Simulation summary

gas-phase ion-pair formation e⁻ + 4-NCC6H4NH2 → C6H6N⁺ (SMILES Nc1cc[c]cc1) + CN⁻ + e⁻, parent molecule: 4-aminobenzonitrile by B2GP-PLYP-D3(BJ)//ωB97X-D3(BJ) (remark: not checked against measurements) => thermodynamic threshold (T = 0 K) 9.79 eV
S⁻ + Ni channel in DEA to gaseous NiS by B2GP-PLYP-D3(BJ)//ωB97X-D3(BJ) (remark: not checked against measurements) => thermodynamic threshold (T = 0 K) 1.12 eV